First-principles data

Q: What does DFT-PBEsol give for β′-CuZn?
A: The density is 8.662 g/cc, the average nearest-neighbor distance is 2.523 Å, the lattice constant a is 2.913 Å and the minimum Cu–neighbor distance d$_{min}$ is 2.523 Å.
Experimentally, it has a density of 8.32 g/cm³ (zhanghengite, calculated from X-ray cell) and a = 2.946 Å (CsCl type).

Task: estimate the DFT-PBE result for ordered Si$_{0.5}$Sn$_{0.5}$ (I$\bar{4}$m2, no. 119).
Answer: density 4.409 g/cc, average nearest-neighbor distance 2.571 Å, lattice constant a 4.254 Å, c lattice constant 18.33 Å and average distance from the Sn site to its 4 nearest neighbors 2.733 Å